First-principles data

monoclinic CaTb<sub>2</sub>Mg<sub>2</sub>Ni<sub>3</sub> in Cm by r2SCAN meta-GGA (remark: 4f moments left out) -> net magnetization 0.0 μ_B/atom
cubic ordered Mg<sub>0.5</sub>Hg<sub>0.5</sub> in Pm-3m, (211)-oriented surface by GGA-PBE -> electron work function 3.8 eV
Sc6Cu16Al7 in Fm-3m by r2SCAN meta-GGA -> largest local moment 0.06 Bohr magnetons, volume magnetization μ<sub>0M</sub> 0.03 T, spin polarization ratio at the Fermi energy (absolute value) 4 %, magnetic energy difference ΔE = E<sub>other</sub> − E<sub>FM</sub> (lowest-energy other order) 7 meV per magnetic atom
Na2Y8Au9 in I4/mmm by r²SCAN+rVV10 -> net magnetization 0.0 μ_B/atom
4H-SiC:Al ([Al] = 10^18.65 cm⁻³, growth temperature 1700 °C, anion share 1) by VASP (PBEsol with hybrid band edges) (remark: in holes, at the solubility limit) -> log₁₀(doping limit/cm⁻³) 17.19
cubic Pt<sub>2</sub>ZnAl in Fm-3m by r2SCAN meta-GGA -> average volume per atom 14 Å³ per atom
monoclinic InHf<sub>2</sub>SbO<sub>8</sub> in C2/m by r2SCAN meta-GGA -> net magnetization 0.0 μ_B/atom
tetragonal LuCo<sub>2</sub>Si<sub>2</sub> in I4/mmm, (001)-oriented surface by r2SCAN meta-GGA (remark: on the Lu side of (001), nearest to Lu and Si) -> r2SCAN E<sub>act</sub> for surface dissociation of NH<sub>3</sub> (gas-phase initial state) 0.04 eV, energy barrier for NH<sub>3</sub> dissociation from the molecularly adsorbed state (r²SCAN) 1.02 eV, transition-state (TS) energy for NH<sub>3</sub> splitting at the r2SCAN level 0.04 eV
rhombohedral ordered Ba<sub>0.5</sub>Ca<sub>0.5</sub>F<sub>2</sub> in R-3m by r2SCAN meta-GGA -> net magnetization 0.0 μ_B/atom
trigonal Li<sub>2</sub>ThN<sub>2</sub> in P-3m1 by HSE06 hybrid DFT -> calculated minimum direct band gap 3.46 eV
crystal of WSe<sub>2</sub> grown under hydrogen at 10^0 bar, anion share 0.12 and a temperature of 1100 °C, with arsenic doping of 10^17.5 per cm³ by our DFT code (r²SCAN) (remark: in holes, at the solubility limit) -> log₁₀(doping limit/cm⁻³) 20.21
orthorhombic Na<sub>3</sub>MoO<sub>3</sub>N in Pmn2<sub>1</sub> by r2SCAN meta-GGA -> formation energy from the elements -1.7 eV/atom
triclinic GaAlSiO<sub>5</sub> in P-1, gap: G0W0, wavelength: 589, thickness: 500 by r²SCAN with independent particles and G0W0's gap, at 589 nm -> real part of the refractive index at 589 nm (provided the direct gap exceeds the photon energy) 1.69, optical birefringence at λ = 589 nm (provided ħω is below the direct bandgap) 0.026
B2 AuCd in Pm-3m by r2SCAN meta-GGA -> net magnetization 0.0 μ_B/atom
ThRhAs in Pnma by r2SCAN meta-GGA -> formation energy from the elements -1.3 eV/atom
HfN gate on 2.2 nm HfO<sub>2</sub> with a 0.7 nm SiO<sub>2</sub> interfacial layer and 3 C in the oxygen plane by PBEsol rigid separation -> interfacial work of separation 9.15 J/m^2
InP region 0.5 µm thick with a doping level of 1 × 10¹⁵ cm⁻³ by GGA-PBEsol -> energy of formation from the binary constituents 0.0 meV/atom
rhombohedral Pb<sub>6</sub>SiI<sub>14</sub> in R-3 by rev-vdW-DF2 -> calculated E<sub>gap</sub> 1.9 eV
H|Si3|H at +3% strain with 17×10¹² holes per cm² by VASP (PBE, rigid bands) -> electric-field-induced change in E<sub>g</sub> -14 meV, applied gate voltage -1.77 V, capacitive equivalent thickness 1.75 nm
Si, doped with 10^20.25 cm⁻³ Al, grown at 625 °C with 10^−1 bar of hydrogen, annealed at 300 °C by VASP (PBEsol with hybrid band edges) (remark: in holes, at the solubility limit) -> log₁₀(doping limit/cm⁻³) 17.81
orthorhombic LiPd<sub>2</sub>CuH<sub>2</sub> in Cmmm, (110)-oriented surface by r²SCAN+rVV10 -> surface energy per unit area 1.1 J/m^2
silicon containing 10^18 gallium atoms per cm³, grown in a 10^−2.5 bar hydrogen atmosphere at 700 °C and then heat-treated at 400 °C by VASP (PBEsol with hybrid band edges) -> log10 of the hole concentration in cm⁻³ 17.89, base-10 logarithm of the equilibrium solubility in cm⁻³ 18.90, solute supersaturation Δμ -0.308 eV
cubic ordered Mg<sub>0.75</sub>Hg<sub>0.25</sub>Te in P-43m by the study of doping limits (r²SCAN+rVV10, against HSE06's band edges) -> p-type Fermi-level pinning energy above the valence-band maximum 0.55 eV, depth of the n-type pinning level below the bottom of the conduction band 0.39 eV, lesser of the p-type doping limit above E<sub>V</sub> and the n-type doping limit below E<sub>C</sub> 0.39 eV
orthorhombic PbLu<sub>2</sub>Se<sub>4</sub> in Pnma, H at an interstitial site (H<sub>i</sub>) by the study of a defect (r²SCAN+rVV10, against HSE06's band edges) -> defect formation energy E<sub>f</sub> (E<sub>F</sub> at midgap, most favorable chemical potentials) 1.54 eV